First-principles data

GGA-PBEsol predicts that trigonal selenium (remark: without LO-TO splitting) has a highest optical phonon frequency at Γ of 201 cm-1. Experimentally, it has a highest zone-centre phonon of 29.5 meV (trigonal, A1 mode, Raman). PET-OMAD-S (machine-learned potential) gives AgCuHgSnS4 [I-4] (remark: without LO-TO splitting) a highest optical phonon frequency at Γ of 324 cm-1. GGA-PBEsol predicts that CaBaTi2O6 [P4mm] (remark: without LO-TO splitting) has a highest optical phonon frequency at Γ of 807 cm-1. rVV10 gives C2N2Te3 [Pnma] (remark: without LO-TO splitting) a highest optical phonon frequency at Γ of 2080 cm-1. SevenNet-0 (machine-learned potential) predicts that Ag3In4 [C2/m] (remark: without LO-TO splitting) has a highest optical phonon frequency at Γ of 149 cm-1. BLYP gives NaBaP [F-43m] (remark: without LO-TO splitting) a highest optical phonon frequency at Γ of 179 cm-1. r²SCAN gives Rb2TeO4 (rubidium tellurate) [I4/mmm] (remark: without LO-TO splitting) a highest optical phonon frequency at Γ of 737 cm-1. GGA-PBEsol gives Y4InGaN2 [P-6m2] (remark: without LO-TO splitting) a highest optical phonon frequency at Γ of 389 cm-1. PET-MAD-S 1.6 (machine-learned potential) predicts that PdGeS [Pca21] (remark: without LO-TO splitting) has a highest optical phonon frequency at Γ of 341 cm-1. MACE-MPA-0 (machine-learned potential) predicts that LaPtAlGe [Cmcm] (remark: without LO-TO splitting) has a highest optical phonon frequency at Γ of 282 cm-1. PET-OMat-S (machine-learned potential) gives Nd2FeRhO6 [P4/mmm] (remark: without LO-TO splitting) a highest optical phonon frequency at Γ of 732 cm-1. SevenNet-l3i5 (machine-learned potential) predicts that Li2BaCrO4 [I-42m] (remark: without LO-TO splitting) has a highest optical phonon frequency at Γ of 623 cm-1. MACE-MPA-0 (machine-learned potential) gives Ca2Y3TiO8 [Cm] (remark: without LO-TO splitting) a highest optical phonon frequency at Γ of 561 cm-1. r²SCAN gives Mo4NiGaS8 [F-43m] (remark: without LO-TO splitting) a highest optical phonon frequency at Γ of 557 cm-1. SevenNet-l3i5 (machine-learned potential) predicts that Cs3KO8 [C2] (remark: without LO-TO splitting) has a highest optical phonon frequency at Γ of 1139 cm-1. PET-MAD-S 1.6 (machine-learned potential) gives Cu2PbSe2Te [Imm2] (remark: without LO-TO splitting) a highest optical phonon frequency at Γ of 201 cm-1.